DFT results

Crystal, Method, Barrier height for holes going from the film to the substrate [eV], Barrier height for electrons going from the substrate to the film [eV]
cubic LaP (100)/hexagonal CdSe (101̄0) heterojunction, r²SCAN+rVV10 with HSE06 band edges, 0.92, -0.47